Simulation summary

monoclinic TaW (space group C2/m, no. 12), (100) surface plane, slab thickness = 16.0 Å by DFT-r2SCAN (remark: doubtful: it includes the strain energy of another functional's geometry) -> E_surf 3.6 J/m²
RuNiCu (space group I4mm), (110) surface, 5.5 Å film by MACE-MPA-0 (machine-learned potential) -> E_surf 2.0 J/m²
beta-Sn (space group I41/amd, no. 141), (100) surface plane, slab thickness = 14.8 Å by SevenNet-l3i5 (machine-learned potential) -> E_surf 0.3 J/m²; vs experimental value: Sn (I41/amd): mean surface energy = 0.68 J/m² (solid at melting point)
marcasite-type RuAs2, (100) surface plane, slab thickness = 5.5 Å by DFT-r2SCAN (remark: doubtful: it includes the strain energy of another functional's geometry) -> E_surf 2.1 J/m²